Computed values

When a neutral Lu-on-Sr antisite (Lu<sub>Sr</sub>) in orthorhombic SrLu<sub>2</sub>O<sub>4</sub> (Cmcm) (supercell of 28 atoms) is calculated with r2SCAN+SOC, the calculated maximum bandgap in the neighbourhood of the Fermi energy is 3.202 eV and the calculated energy gap between occupied and unoccupied states is 0.000 eV.